Calculated properties

With r2SCAN+rVV10, we obtain for the etch step (*Si)SiF3 + Br2(g) → *SiBr + SiBrF3(g) (Br2 breaking the last Si-Si back bond; once the site has reacted with 2 F2) on Si(100)-2×1 with the dangling bond of every dimer atom saturated by one F (cell area 1.18 nm²) (remark: may include the relief of strain in an etched pit) a vibrational zero-point energy of the separated products relative to that of the separated reactants of 0.01 eV.